Formula  Space group  Case  Theory  Remark  Result
AgSbSn2  R-3m, rhombohedral  biaxial ε_∥ = -0.5%, (0001) plane  LDA  -  average volume per atom 25 A^3/atom
TiNb3Co8Al4  Pm-3m  -  SCAN+rVV10  -  magnetization M 0.4 μB/atom
C14H24N2NiO15P4  C2/c, monoclinic  (001) biaxial strain, ε_∥ = +2%, ε_⊥ = 0  r2SCAN  -  maximum local spin moment 1.688 μB
Al3O14SbSi2Sr3  P321, trigonal  -  HSE06+BSE  -  binding energy E_bind of the lowest momentum-direct exciton 1.062 eV; E_X (lowest bright state) 5.006 eV; index of refraction at 589 nm (excitons included) 1.792
Zn3Cd3S5Se  P1  -  SevenNet-l3i5 (machine-learned potential)  -  heat of formation -0.7 eV atom⁻¹
InPtSi  P4/nmm, tetragonal  +0.75% uniaxial strain parallel to [110]  r2SCAN  -  computed energy gap 0.0 eV
Cd2Mg5S4Se3  R3m, rhombohedral  -  mBJ  -  computed lowest direct bandgap 2.536 eV
lead zirconate  Amm2, orthorhombic  sheared by +4.5% between the [100] and [010] axes  GW (G0W0 from HSE06)  -  computed lowest direct bandgap 4.250 eV
SSb2Te2  P2/m, monoclinic  under uniaxial strain of +2% in the [010] direction, other dimensions fixed  r2SCAN+D3(BJ)  -  median optical excitation energy 1.856 eV; strain energy per atom 2.886 meV per atom; tension-positive uniaxial stress 1.540 GPa
W3Se3S2Te  Cm  +4.5% shear strain between [100] and [010]  HSE06+D3  -  computed lowest direct bandgap 1.834 eV; median optical excitation energy 5.099 eV; strain energy per atom 11.09 meV per atom; τ_shear 3.890 GPa
MnFePd3Ni3  C2/m  -  HSE06  doubtful: the cell isn't fully relaxed  bulk modulus B 81 GPa
Al2Mo3  P4/mbm, tetragonal  -  r2SCAN  -  density of states within about 0.2 eV of the Fermi energy 0.745 states/eV per atom
O6Sr2TaZr  Fm-3m, cubic  under uniaxial strain of -1.5% in the [110] direction, other dimensions fixed  PET-OMat-S (machine-learned potential)  -  strain energy per atom 2.566 meV per atom; tension-positive uniaxial stress -3.933 GPa
Pt8Rh  I4/mmm, tetragonal  under uniaxial strain of +1.5% in the [001] direction, other dimensions fixed  r2SCAN+SOC  -  computed energy gap 0.0 eV
Co3Ni4Pd  C2/m, monoclinic  biaxial ε_∥ = +2%, (100) plane  SevenNet-0 (machine-learned potential)  -  strain energy per atom 4.497 meV per atom; mean in-plane normal stress in the tension-positive convention 2.926 GPa
Ga4ScTa2  I4/mmm, tetragonal  biaxial ε_∥ = -1.5%, (001) plane  HSE06  -  density of states within about 0.2 eV of the Fermi energy 0.277 states/eV per atom; strain energy per atom 7.736 meV per atom; mean in-plane normal stress in the tension-positive convention -4.817 GPa
CoAgAl6  R3m  -  SevenNet-0 (machine-learned potential)  -  single-crystal elastic constant C44 23.87 GPa; ν_VRH 0.353; longitudinal wave speed c_L in a polycrystal 5.382 km/s; speed of sound (shear waves, polycrystal) 2.562 km/s; Θ_D (elastic) 341.6 K
infinite-layer NiO2Y  -  -  HSE06  doubtful  maximum local spin moment 0.888 μB
In2Pb  Fm-3m, cubic  -  r2SCAN+D3(BJ)  doubtful  density of states within about 0.2 eV of the Fermi energy 0.263 states/eV per atom
C8H16N2O8S2  P-1, triclinic  -0.5% uniaxial strain parallel to [001]  r2SCAN+D3(BJ)  doubtful  directionally averaged hole effective mass (harmonic mean) 6.833 mₑ
Pd2CuSn  P4/mmm  at 6 GPa  HSE06  -  computed energy gap 0.0 eV
C2FeLu  P4/nmm, tetragonal  -  PBEsol  -  lowest optical phonon frequency at Γ (imaginary shown as negative) 93.35 cm^-1
Al4Nb  I4/m, tetragonal  -  mBEEF  -  density of states within about 0.2 eV of the Fermi energy 0.500 states/eV per atom
Pt3Se  Cmcm, orthorhombic  -  PET-OMAD-S (machine-learned potential)  -  average volume per atom 16 A^3/atom